C dangling bond on a top-layer C_Si antisite back-bonded to three C atoms near the polar-face SiO2/4H-SiC interface (model 4), 0.9 Å into the 4H-SiC from interface 1, the Si face, (0001), of 4H-SiC against SiO2, total charge +1, reaction: C-H + H on an anion → bare C + H2 | r2SCAN meta-GGA (remark: one path at one site in one model; the reactants have a lower arrangement; the same calculation in HSE06 missed its lab check) | E_TS − E_IS 1.81 eV | energy difference between final and initial states, E_f − E_i 0.82 eV